Calculated properties

The (100) surface of Co2Ge [Pnma] (9.9 Å film) was studied in r²SCAN, where its average nearest-neighbor distance equals 2.339 Å, its vertical distance between the film's topmost and bottommost nuclei equals 8.954 Å and its shortest interatomic distance d_min equals 2.265 Å.